Calculated properties

ωB97M-V//ωB97X-D3(BJ) gives gaseous Ta(NtBu)(OH)2 (name: (tert-butylimido)dihydroxotantalum) a tantalum 5d content of the orbital vacated by vertical electron removal of 63 %, a tantalum 6s content of the orbital vacated by vertical electron removal of 34 % and a root-mean-square radius of the orbital emptied on vertical ionisation of 1.5 Å.

ωB97M-V//ωB97X-D3(BJ) predicts that gaseous Ta(NtBu)(NEt2)2 (name: (tert-butylimido)bis(diethylamido)tantalum) has a tantalum 5d content of the orbital vacated by vertical electron removal of 63 %, a tantalum 6s content of the orbital vacated by vertical electron removal of 29 % and a root-mean-square radius of the orbital emptied on vertical ionisation of 1.6 Å.

ωB97M-V//ωB97X-D3(BJ) gives gaseous Ta(NtBu)F2 (name: (tert-butylimido)difluorotantalum) a tantalum 5d content of the orbital vacated by vertical electron removal of 61 %, a tantalum 6s content of the orbital vacated by vertical electron removal of 35 % and a root-mean-square radius of the orbital emptied on vertical ionisation of 1.5 Å.

ωB97M-V//ωB97X-D3(BJ) predicts that gaseous TaOBr (name: bromooxotantalum) (remark: a ground state's spin is unsure) has a tantalum 5d content of the orbital vacated by vertical electron removal of 84 %, a bromine 4p content of the orbital vacated by vertical electron removal of 8 %, a contribution from outside the free atoms' occupied shells to the orbital emptied by vertical ionisation of 6 % and a root-mean-square radius of the orbital emptied on vertical ionisation of 1.5 Å.

ωB97M-V//ωB97X-D3(BJ) predicts that gaseous Ta(OH)3 (name: trihydroxotantalum) has a tantalum 5d content of the orbital vacated by vertical electron removal of 58 %, a tantalum 6s content of the orbital vacated by vertical electron removal of 40 % and a root-mean-square radius of the orbital emptied on vertical ionisation of 1.6 Å.

ωB97M-V//ωB97X-D3(BJ) gives gaseous TaH3 (name: tantalum trihydride) a tantalum 5d content of the orbital vacated by vertical electron removal of 97 % and a root-mean-square radius of the orbital emptied on vertical ionisation of 1.3 Å.